ordered Hf$_{0.5}$Zr$_{0.5}$O$_{2}$ (Pc, #7), point defect $\mathrm{Pt_{Hf}}$, polar orthorhombic phase, Hf and Zr in alternate (001) planes, charge -3, spin 1/2, about C1 symmetry, nucleus: Pt with 3 O at 2.00 to 2.26 Å, 1 Zr at 2.77 Å and 1 Hf at 2.94 Å, part of the defect and with the most spin by DD-PBE0 on HSE06 geometries (remark: transition-metal guests' couplings missed their lab check; this charge is never the stable one; the orbital term is left out, and may be large) -> ¹⁹⁵Pt dipolar hyperfine constant A$_{dip}$ (A$_{∥}$ = A$_{iso}$ + 2A_dip) -214 MHz
InP, point defect $\mathrm{Pt_{In}}$, charge +1, spin 1, about Cs symmetry, nucleus: Pt with 4 P at 2.32 to 2.36 Å, part of the defect and with the most spin by DD-PBE0 on HSE06 geometries (remark: transition-metal guests' couplings missed their lab check; the ground state is unsure; the orbital term is left out, and may be large) -> ¹⁹⁵Pt dipolar hyperfine constant A$_{dip}$ (A$_{∥}$ = A$_{iso}$ + 2A_dip) -84.5 MHz
Si, $\mathrm{Ga_{Si}}$-$\mathrm{Pt_{Si}}$ pair, charge 0, spin 1/2, about Cs symmetry, nucleus: Pt with 3 Si at 2.33 to 2.35 Å and 1 Ga at 2.50 Å, part of the defect and with the most spin by r2SCAN on HSE06 geometries (remark: transition-metal guests' couplings missed their lab check; the orbital term is left out, and may be large; in a test radical the isotropic part was over 25% off the all-electron value) -> ¹⁹⁵Pt dipolar hyperfine constant A$_{dip}$ (A$_{∥}$ = A$_{iso}$ + 2A_dip) 253 MHz